{"compound": "TaNiCo4", "space_group": "F-43m", "method": "MACE-MPA-0 (machine-learned potential)", "formation energy from the elements [eV per atom]": -0.10}